First-principles data

monoclinic zirconium dioxide, substitutional Cr impurity at the Zr site, charge +1, spin 1/2, about C1 symmetry, nucleus: Cr with 6 O at 1.62 to 2.28 Å, part of the defect and with the most spin by hybrid DFT (HSE06) (remark: transition-metal guests' couplings missed their lab check; the orbital term is left out, and may be large) => ⁵³Cr principal hyperfine coupling constant (smallest in magnitude) 1.91 MHz, ⁵³Cr A-tensor principal component of second-largest magnitude -3.07 MHz, largest-magnitude principal value of the ⁵³Cr hyperfine tensor 81.9 MHz, core-electron part of the ⁵³Cr isotropic HFCC 67.0 MHz